Simulation summary

Within r²SCAN, In incorporated on the Ti sublattice in h-TiAl2 (1 in 12) is found to have a substitution energy of 2.72 eV.

Within GGA-PBEsol, Hg incorporated on the Zn sublattice in orthorhombic ordered Mg0.25Cd0.25Zn0.5Te (Amm2) (1 in 8) is found to have a substitution energy of 0.50 eV.

Bi incorporated on the Sn sublattice in stannite-type Cu2HgSnTe4 (1 in 4) was studied in GGA-PBEsol, where its substitution energy equals 0.76 eV.

O incorporated on the N sublattice (site 3 of 3) in orthorhombic PbN3Br (Pnma) (1 in 24) was studied in r2SCAN+rVV10, where its substitution energy equals 0.52 eV.